{"formula": "cubic ZnS", "case": "-1% (111) biaxial strain", "xc": "GW (G0W0 from LDA)", "calculated band gap [eV]": 3.2, "measured": "unstrained ZnS (zinc blende, F-43m): band gap = 3.7 eV"}
{"formula": "W3MoTe8", "sg": "P-6m2", "case": "+2.4% uniaxial strain along [11-20], other dimensions held", "xc": "DFT (PBEsol)", "calculated band gap [eV]": 0.7}
{"formula": "zinc-blende CdO", "xc": "WC", "calculated band gap [eV]": 0.0, "measured": "CdO (Fm-3m): optical gap = 2.3 eV"}
{"formula": "Ba3PbS4", "sg": "Pm-3m", "xc": "B3LYP", "calculated band gap [eV]": 2.8}
{"formula": "MgAgN", "sg": "Pnma", "case": "uniaxial strain ε = +1.6% along [100]", "xc": "DFT (PBEsol)", "calculated band gap [eV]": 0.0}
{"formula": "Ga6AlAs6Sb", "sg": "Cm", "case": "-0.8% (001) biaxial strain", "xc": "HSE06@PBE", "calculated band gap [eV]": 1.0}
{"formula": "PbMnO3", "sg": "P63/mmc", "xc": "hybrid DFT (HSE06)", "calculated band gap [eV]": 2.7}
{"formula": "GeSe", "case": "nanosheet", "xc": "HSE06@PBE", "calculated band gap [eV]": 1.6}
{"formula": "ordered Sn0.5Ge0.5S0.5Se0.5", "case": "nanosheet, uniaxial ε = +2% along the shortest lattice translation", "xc": "HSE06@PBE", "calculated band gap [eV]": 1.5}
{"formula": "cubic BaTiO3", "xc": "HSEsol", "calculated band gap [eV]": 3.0, "measured": "band gap = 3.41 eV (thermal gap from high-temperature equilibrium conductivity (above 600 C), conductivity minimum vs PO2)"}
{"formula": "Y2ScAlO6", "sg": "P-6m2", "case": "-0.5% (0001) biaxial strain", "xc": "HSEsol", "calculated band gap [eV]": 4.8}
{"formula": "LaSbSc2O6", "sg": "R32", "xc": "mBJ", "calculated band gap [eV]": 1.6}
{"formula": "Na3ScF6", "sg": "P21/c", "case": "+2% biaxial strain in the (001) plane", "xc": "PW91", "calculated band gap [eV]": 6.9}
{"formula": "ordered MoSe0.5Te1.5", "sg": "P3m1", "case": "(0001)-plane biaxial strain: +2.4%, cell clamped out of plane", "xc": "GW (G0W0 from PBEsol)", "calculated band gap [eV]": 0.7}
{"formula": "3C-SiC", "sg": "F-43m", "case": "+3% (111) biaxial strain", "xc": "GW (G0W0 from PBE)", "calculated band gap [eV]": 2.0, "measured": "unstrained SiC (3C, F-43m): band gap = 2.36 eV (approximate)"}
{"formula": "In4SbBi3", "sg": "Amm2", "case": "-0.8% uniaxial strain along [010]", "xc": "DFT (PBEsol)", "calculated band gap [eV]": 0.0}